First-principles data

compound & system & method & remark & change from the bulk in the spacing between cation layers 1 and 2 (counted from the surface, mean of both faces) [%] & change from the bulk in the spacing between cation layers 2 and 3 (counted from the surface, mean of both faces) [%] & change from the bulk in the spacing between cation layers 3 and 4 (counted from the surface, mean of both faces) [%] \\
\hline
free-standing (101)-cut membrane of rutile-structured GeO2 (P42/mnm) comprising 6 cationic layers & 2×1 cell, with 2 × (O replaced by NH) on each face per 46 Å² cell & r2SCAN+rVV10 & not checked against measurements & 4.2 & 0.4 & 0.0 \\